Computed values

crystal  theory  remark  result
Mo-on-S substitutional defect in unsupported monolayer 2H-MoS2 subjected to 2% equibiaxial compression  HSE06 hybrid DFT  not checked against measurements  formation energy of the neutral defect with respect to body-centered cubic molybdenum and α-sulfur 4.78 eV; E_f (q = 0, Mo-rich) 3.34 eV; E_f (q = 0, S-rich) 7.66 eV
tin atom replacing tungsten next to a missing selenium atom in a free-standing 2H-WSe2 monolayer  rev-vdW-DF2  not checked against measurements  formation energy when neutral (from α-Sn, bcc W and solid Se) 5.58 eV